Pt5PdGe2Si (Pm)
functional: DFT-PBE
formation energy: -0.45 eV/atom

Zn2As2O7 (C2/m)
functional: vdW-DF2
formation energy: -1.36 eV/atom

ZrMoN2 (P-3m1)
functional: DFT-PBEsol
formation energy: -1.03 eV/atom

GeTaCSn (P3m1)
functional: PET-OMAD-S (machine-learned potential)
formation energy: 0.64 eV/atom

VWB4 (P-6m2)
functional: DFT (r2SCAN)
remark: doubtful: it includes the strain energy of another functional's geometry
formation energy: -0.51 eV/atom

NbCrN2 (Pmm2)
functional: DFT-PBEsol
formation energy: -0.95 eV/atom

NbSi3C4 (P3m1)
functional: DFT (LDA)
remark: doubtful: it includes the strain energy of another functional's geometry
formation energy: -0.08 eV/atom

ZnTiSn (P6_3/mmc)
functional: PET-OMat-S (machine-learned potential)
formation energy: -0.10 eV/atom

Pt3NiGeSi3 (Pm)
functional: DFT (r2SCAN)
remark: doubtful: it includes the strain energy of another functional's geometry
formation energy: -0.57 eV/atom

SnPbS4 (P3m1)
functional: r2SCAN+D3(BJ)
formation energy: -0.36 eV/atom

In5GaP6 (P-4m2)
functional: DFT (LDA)
remark: doubtful: it includes the strain energy of another functional's geometry
formation energy: -0.23 eV/atom

PbZnSe2 (P3m1)
functional: DFT (LDA)
remark: doubtful: it includes the strain energy of another functional's geometry
formation energy: -0.36 eV/atom

GaAlAsSb (Pmm2)
functional: PET-OMat-S (machine-learned potential)
formation energy: -0.25 eV/atom

In6AlPAs6 (Cm)
functional: vdW-DF-cx
remark: doubtful: it includes the strain energy of another functional's geometry
formation energy: -0.24 eV/atom

ordered PtSe0.5Te1.5 (C2/m)
functional: DFT (r2SCAN)
remark: doubtful: it includes the strain energy of another functional's geometry
formation energy: -0.42 eV/atom

PbGa2O4 (Cc)
functional: DFT-PBE
remark: doubtful: it includes the strain energy of another functional's geometry
formation energy: -1.62 eV/atom

NaBiPb2O6 (P4mm)
functional: DFT-PBE
formation energy: -0.99 eV/atom

ordered In0.75Sc0.25N (Pm)
functional: PET-OMat-S (machine-learned potential)
formation energy: -0.39 eV/atom

WSSe (R3m)
functional: r2SCAN+rVV10
formation energy: -0.78 eV/atom

CuPt-ordered GaAs0.5Sb0.5
functional: DFT-PBEsol
remark: doubtful: it includes the strain energy of another functional's geometry
formation energy: -0.18 eV/atom

TiNb3Ir8 (P-4m2)
functional: LAK
remark: doubtful: it includes the strain energy of another functional's geometry
formation energy: -0.34 eV/atom

Al2AsPO8 (P222)
functional: SevenNet-l3i5+D3(BJ) (machine-learned potential)
formation energy: -1.99 eV/atom

BaSrHf2O6 (P4/mmm)
functional: DFT (r2SCAN)
remark: doubtful: it includes the strain energy of another functional's geometry
formation energy: -3.72 eV/atom

Ru2CoPdSi8 (P2/m)
functional: r2SCAN+rVV10
remark: doubtful: it includes the strain energy of another functional's geometry
formation energy: -0.29 eV/atom

Ag2PtZn (P4/mmm)
functional: SevenNet-l3i5 (machine-learned potential)
remark: doubtful: it relaxed to a cell whose proportions differ from the given one's by over 8%
formation energy: 0.03 eV/atom

YLuP4C4 (P4/m)
functional: DFT-PBEsol
formation energy: 0.35 eV/atom

Cu2InAlSe4 (P-3m1)
functional: DFT-PBE
formation energy: -0.36 eV/atom

Mn3Co2IrGe6 (Cmmm)
functional: PET-OMat-S (machine-learned potential)
formation energy: -0.17 eV/atom

LiNbO3-type MgSiO3
functional: DFT-PBEsol
formation energy: -2.72 eV/atom
observed: MgSiO3 (enstatite, Pbca): formation enthalpy -1549 kJ/mol, or -3.2109 eV/atom (298 K)

ZnGeO2 (Cm)
functional: rev-vdW-DF2
formation energy: -1.28 eV/atom

Li2GeWS6 (R3)
functional: DFT-PBEsol
formation energy: -0.63 eV/atom

Bi5SbTe6 (P3m1)
functional: r2SCAN+rVV10
remark: doubtful: it includes the strain energy of another functional's geometry
formation energy: -0.19 eV/atom